First-principles data

1. nickel trialuminide (Pmmm, no. 47), Ga_{Al} (next to 10 Al and 2 Ni), 1 of 24 replaced: DFT-r2SCAN length of lattice vector a 2.765 Å, unit-cell parameter b 3.597 Å, lattice parameter c 5.539 Å, mean distance between the dopant and its 12 nearest neighbours 2.745 Å, volumetric strain based on volume per atom 0.038 %